First-principles data

At the r²SCAN level, AgMgLa2 (P4/mmm) shows a CIELAB lightness of 80, a CIELAB a* (+ red, − green) of 0.00, a color parameter b* of 4 and a chroma in the CIE L*a*b* colour space of 4. At the r²SCAN level, Al3ZnRu2 (P4/mmm) shows a CIELAB lightness of 76, a CIELAB a* (+ red, − green) of 1, a color parameter b* of 5 and a chroma in the CIE L*a*b* colour space of 5. According to r²SCAN, Nb2Ti3Ge3 (P63/mcm) has a CIELAB lightness of 77, a CIELAB a* (+ red, − green) of -1, a color parameter b* of 6 and a chroma in the CIE L*a*b* colour space of 6. According to r²SCAN, GaSc2Ge (P21/m) has a CIELAB lightness of 73, a CIELAB a* (+ red, − green) of -5, a color parameter b* of 1 and a chroma in the CIE L*a*b* colour space of 5. According to r²SCAN, CeMgGa (P-62m) has a CIELAB lightness of 82, a CIELAB a* (+ red, − green) of 0.00, a color parameter b* of 4 and a chroma in the CIE L*a*b* colour space of 4. At the r²SCAN level, PbTlPdBa (Cmc21) shows a CIELAB lightness of 76, a CIELAB a* (+ red, − green) of -2, a color parameter b* of -1 and a chroma in the CIE L*a*b* colour space of 2. According to r²SCAN, YZr2In (Cmcm) has a CIELAB lightness of 75, a CIELAB a* (+ red, − green) of 0.00, a color parameter b* of 0.00 and a chroma in the CIE L*a*b* colour space of 0.00. At the r²SCAN level, Fe4ZrB4 (P42/nmc) shows a CIELAB lightness of 78, a CIELAB a* (+ red, − green) of -1, a color parameter b* of 4 and a chroma in the CIE L*a*b* colour space of 4. According to r2SCAN+rVV10, Ge4Te2SeS (Fmm2) has a CIELAB lightness of 84, a CIELAB a* (+ red, − green) of 1, a color parameter b* of 0.00 and a chroma in the CIE L*a*b* colour space of 1. At the r²SCAN level, Mg4Ag (I4/m) shows a CIELAB lightness of 95, a CIELAB a* (+ red, − green) of 0.00, a color parameter b* of -1 and a chroma in the CIE L*a*b* colour space of 1. At the r²SCAN level, SrIrPdGa2 (I-4m2) shows a CIELAB lightness of 81, a CIELAB a* (+ red, − green) of -3, a color parameter b* of 10 and a chroma in the CIE L*a*b* colour space of 11. At the r²SCAN level, Au3Y4Si (Pmm2) shows a CIELAB lightness of 76, a CIELAB a* (+ red, − green) of 0.00, a color parameter b* of 6 and a chroma in the CIE L*a*b* colour space of 6. According to r²SCAN, Au3AgBa2Ge4 (P-4m2) has a CIELAB lightness of 74, a CIELAB a* (+ red, − green) of 7, a color parameter b* of 5 and a chroma in the CIE L*a*b* colour space of 9. According to r²SCAN, TiGaCuSe3 (Cmcm) has a CIELAB lightness of 72, a CIELAB a* (+ red, − green) of -1, a color parameter b* of 7 and a chroma in the CIE L*a*b* colour space of 7. At the r2SCAN+rVV10 level, Y8As3Te4Se (R-3m) shows a CIELAB lightness of 54, a CIELAB a* (+ red, − green) of -1, a color parameter b* of -5 and a chroma in the CIE L*a*b* colour space of 5. According to r²SCAN, Hf2Pt3Cu (P4mm) has a CIELAB lightness of 69, a CIELAB a* (+ red, − green) of -3, a color parameter b* of -4 and a chroma in the CIE L*a*b* colour space of 5. At the r²SCAN level, NiPd3Ge2 (Ibam) shows a CIELAB lightness of 78, a CIELAB a* (+ red, − green) of 3, a color parameter b* of 3 and a chroma in the CIE L*a*b* colour space of 4. According to r²SCAN, TaHfMg (Cmme) has a CIELAB lightness of 82, a CIELAB a* (+ red, − green) of 1, a color parameter b* of 4 and a chroma in the CIE L*a*b* colour space of 4. At the r²SCAN level, Ni2Ge3 (Pnma) shows a CIELAB lightness of 79, a CIELAB a* (+ red, − green) of 1, a color parameter b* of 0.00 and a chroma in the CIE L*a*b* colour space of 1. At the r²SCAN level, Ir3NiCa2Sb4 (P-4m2) shows a CIELAB lightness of 74, a CIELAB a* (+ red, − green) of 0.00, a color parameter b* of 10 and a chroma in the CIE L*a*b* colour space of 10. According to r²SCAN, SnPtPd (P63/mmc) has a CIELAB lightness of 76, a CIELAB a* (+ red, − green) of 2, a color parameter b* of 4 and a chroma in the CIE L*a*b* colour space of 4. According to r²SCAN, NiGdSb2 (P4/nmm) has a CIELAB lightness of 74, a CIELAB a* (+ red, − green) of 3, a color parameter b* of 0.00 and a chroma in the CIE L*a*b* colour space of 3. At the r²SCAN level, Ca3AgGe3 (C2/m) shows a CIELAB lightness of 72, a CIELAB a* (+ red, − green) of 0.00, a color parameter b* of -5 and a chroma in the CIE L*a*b* colour space of 5. According to r²SCAN, AlFeW (I4mm) has a CIELAB lightness of 77, a CIELAB a* (+ red, − green) of 0.00, a color parameter b* of -1 and a chroma in the CIE L*a*b* colour space of 1. At the r²SCAN level, Ag3NiY2 (Pmm2) shows a CIELAB lightness of 81, a CIELAB a* (+ red, − green) of 2, a color parameter b* of 2 and a chroma in the CIE L*a*b* colour space of 3. At the r²SCAN level, In3Cu2PdLa3 (P-62m) shows a CIELAB lightness of 80, a CIELAB a* (+ red, − green) of -2, a color parameter b* of 4 and a chroma in the CIE L*a*b* colour space of 5. According to r²SCAN, InMgY2 (Fm-3m) has a CIELAB lightness of 79, a CIELAB a* (+ red, − green) of 2, a color parameter b* of 0.00 and a chroma in the CIE L*a*b* colour space of 2. At the r²SCAN level, Ho4FeGa12 (Im-3m) shows a CIELAB lightness of 83, a CIELAB a* (+ red, − green) of 0.00, a color parameter b* of -1 and a chroma in the CIE L*a*b* colour space of 1. At the r²SCAN level, Ag3Sr2 (Cmcm) shows a CIELAB lightness of 84, a CIELAB a* (+ red, − green) of -1, a color parameter b* of 0.00 and a chroma in the CIE L*a*b* colour space of 1. According to r²SCAN, ZnNiMgSc (F-43m) has a CIELAB lightness of 73, a CIELAB a* (+ red, − green) of 10, a color parameter b* of 3 and a chroma in the CIE L*a*b* colour space of 10. According to r²SCAN, ordered Ba0.5Sr0.5RhIn2 (Amm2) has a CIELAB lightness of 76, a CIELAB a* (+ red, − green) of 1, a color parameter b* of 6 and a chroma in the CIE L*a*b* colour space of 6. At the r²SCAN level, Zr2MnN3 (Immm) shows a CIELAB lightness of 70, a CIELAB a* (+ red, − green) of -3, a color parameter b* of 6 and a chroma in the CIE L*a*b* colour space of 7.